DFT results

Compound	System	Theory	Remark	Result
4H-silicon carbide	interstitial Ti (Ti_i), 4H polytype, charge +1, spin 3/2, about C3v symmetry, nucleus: Ti with 6 C at 2.12 to 2.34 Å and 6 Si at 2.22 to 2.47 Å, part of the defect and with the most spin	r2SCAN on HSE06 geometries	not checked against measurements	quadrupole coupling eQVzz/h of ⁴⁷Ti 8.08 MHz
the reaction MoH2(EtCp)2* → MoH2(cyclo[C(CH2CH2)CHCHCHCH])(EtCp)* + H* on Mo(110)	-	r2SCAN+rVV10//rev-vdW-DF2	this method puts whole depositions too far uphill	reaction energy (each species adsorbed separately) -0.55 eV